Computed values

Q: What does PBEsol at r2SCAN's lattice give for B on Ge's site next to a vacancy of Si in zinc-blende SiGe (F-43m) (an ordered alloy, charge -1, C3v symmetry) (remark: the ground state's spin is unsure; another spin is lower in r2SCAN)?
A: The average B–Si bond length (3 bonds of the defect B, 64-site supercell, single k-point) is 2.028 Å.